{"formula": "Ba2Fe2Ti4O13", "sg": "C2/m", "xc": "r²SCAN+U and HSE06", "electronic contribution to the dielectric constant": 4.69, "ionic permittivity": 26.4, "refr. index": 2.16, "optical anisotropy Δn": 0.138, "reflectivity below the band gap": 0.135, "αel [Å³ per formula unit]": 35.4}
{"formula": "AuAl5Te8", "sg": "P-42m", "xc": "HSE", "electronic contribution to the dielectric constant": 7.74, "refr. index": 2.78, "optical anisotropy Δn": 0.049, "reflectivity below the band gap": 0.222, "αel [Å³ per formula unit]": 71.1}
{"formula": "SrLa2SnN4", "sg": "Cmcm", "xc": "r²SCAN", "remark": "has imaginary modes", "electronic contribution to the dielectric constant": 7.05, "refr. index": 2.65, "optical anisotropy Δn": 0.108, "reflectivity below the band gap": 0.205, "αel [Å³ per formula unit]": 23.3, "wavenumber of the highest-lying longitudinal polar phonon [cm-1]": 718}
{"formula": "Ba2SiTe4", "sg": "P21/m", "xc": "HSE", "electronic contribution to the dielectric constant": 6.29, "refr. index": 2.51, "optical anisotropy Δn": 0.081, "reflectivity below the band gap": 0.185, "αel [Å³ per formula unit]": 39.5}
{"formula": "Li2TeO3 (lithium tellurite)", "sg": "C2/c", "xc": "HSE", "electronic contribution to the dielectric constant": 3.06, "refr. index": 1.75, "optical anisotropy Δn": 0.119, "reflectivity below the band gap": 0.074, "αel [Å³ per formula unit]": 7.65}
{"formula": "Y4MgSe7", "sg": "Cm", "xc": "HSE", "electronic contribution to the dielectric constant": 6.97, "refr. index": 2.64, "optical anisotropy Δn": 0.086, "reflectivity below the band gap": 0.203, "αel [Å³ per formula unit]": 47.5}
{"formula": "Cu2Mn(AsO4)2", "sg": "P-1", "xc": "HSE", "electronic contribution to the dielectric constant": 3.62, "refr. index": 1.90, "optical anisotropy Δn": 0.077, "reflectivity below the band gap": 0.097, "αel [Å³ per formula unit]": 17.4}
{"formula": "SrV2F6", "sg": "P-31m", "xc": "HSE", "electronic contribution to the dielectric constant": 2.18, "refr. index": 1.48, "optical anisotropy Δn": 0.039, "reflectivity below the band gap": 0.037, "αel [Å³ per formula unit]": 9.00}
{"formula": "Cs2PuO2Cl4", "sg": "C2/m", "xc": "r²SCAN+rVV10 and HSE06", "electronic contribution to the dielectric constant": 2.80, "ionic permittivity": 2.45, "refr. index": 1.67, "optical anisotropy Δn": 0.100, "reflectivity below the band gap": 0.063, "αel [Å³ per formula unit]": 22.7}
{"formula": "pyrite-type GeN2", "xc": "HSE", "electronic contribution to the dielectric constant": 6.36, "refr. index": 2.52, "optical anisotropy Δn": 0.000, "reflectivity below the band gap": 0.187, "αel [Å³ per formula unit]": 3.92}
{"formula": "Bi2TeS2", "sg": "R-3m", "xc": "HSE", "electronic contribution to the dielectric constant": 14.8, "refr. index": 3.84, "optical anisotropy Δn": 1.162, "reflectivity below the band gap": 0.345, "αel [Å³ per formula unit]": 28.4}
{"formula": "pyrochlore Nd2Tc2O7", "xc": "r²SCAN and HSE06", "electronic contribution to the dielectric constant": 5.35, "ionic permittivity": 15.2, "refr. index": 2.31, "optical anisotropy Δn": 0.000, "reflectivity below the band gap": 0.157, "αel [Å³ per formula unit]": 20.2}
{"formula": "CsBrF6 (caesium hexafluorobromate)", "sg": "R-3", "xc": "HSE", "electronic contribution to the dielectric constant": 2.35, "refr. index": 1.53, "optical anisotropy Δn": 0.020, "reflectivity below the band gap": 0.044, "αel [Å³ per formula unit]": 10.6}
{"formula": "MnF3 (manganese trifluoride)", "sg": "C2/c", "xc": "HSE", "electronic contribution to the dielectric constant": 2.74, "refr. index": 1.65, "optical anisotropy Δn": 0.072, "reflectivity below the band gap": 0.061, "αel [Å³ per formula unit]": 4.43}
{"formula": "ZnPtF6", "sg": "R-3", "xc": "HSE", "electronic contribution to the dielectric constant": 2.75, "refr. index": 1.66, "optical anisotropy Δn": 0.030, "reflectivity below the band gap": 0.061, "αel [Å³ per formula unit]": 8.66}
{"formula": "LaFeN3", "sg": "P-1", "xc": "HSE", "electronic contribution to the dielectric constant": 16.9, "refr. index": 4.11, "optical anisotropy Δn": 2.596, "reflectivity below the band gap": 0.370, "αel [Å³ per formula unit]": 13.3}
{"formula": "NdOBr (neodymium oxybromide)", "sg": "P4/nmm", "xc": "HSE", "electronic contribution to the dielectric constant": 3.94, "refr. index": 1.99, "optical anisotropy Δn": 0.122, "reflectivity below the band gap": 0.109, "αel [Å³ per formula unit]": 7.80}
{"formula": "BaSnSiSe4", "sg": "P21/m", "xc": "HSE", "electronic contribution to the dielectric constant": 6.66, "refr. index": 2.58, "optical anisotropy Δn": 0.126, "reflectivity below the band gap": 0.195, "αel [Å³ per formula unit]": 31.2}
{"formula": "BaSrNi4V4O16", "sg": "I-4c2", "xc": "HSE", "electronic contribution to the dielectric constant": 4.22, "refr. index": 2.05, "optical anisotropy Δn": 0.029, "reflectivity below the band gap": 0.119, "αel [Å³ per formula unit]": 38.8}
{"formula": "BaLa2GeN4", "sg": "Cmcm", "xc": "HSE", "electronic contribution to the dielectric constant": 6.60, "refr. index": 2.57, "optical anisotropy Δn": 0.112, "reflectivity below the band gap": 0.193, "αel [Å³ per formula unit]": 22.1}
{"formula": "Cu2ZrF8", "sg": "I222", "xc": "r²SCAN and HSE06", "electronic contribution to the dielectric constant": 2.41, "ionic permittivity": 4.83, "refr. index": 1.55, "optical anisotropy Δn": 0.065, "reflectivity below the band gap": 0.047, "αel [Å³ per formula unit]": 10.6}
{"formula": "CaLaCrTiO6", "sg": "Pc", "xc": "HSE", "electronic contribution to the dielectric constant": 4.95, "refr. index": 2.23, "optical anisotropy Δn": 0.009, "reflectivity below the band gap": 0.144, "αel [Å³ per formula unit]": 15.6}
{"formula": "Y4N2Te2S", "sg": "C2/m", "xc": "HSE", "electronic contribution to the dielectric constant": 6.65, "refr. index": 2.58, "optical anisotropy Δn": 0.161, "reflectivity below the band gap": 0.195, "αel [Å³ per formula unit]": 34.1}
{"formula": "BaFe(AsO4)2", "sg": "C2/m", "xc": "r²SCAN+U and HSE06", "electronic contribution to the dielectric constant": 4.13, "ionic permittivity": 8.46, "refr. index": 2.03, "optical anisotropy Δn": 0.242, "reflectivity below the band gap": 0.116, "αel [Å³ per formula unit]": 20.7}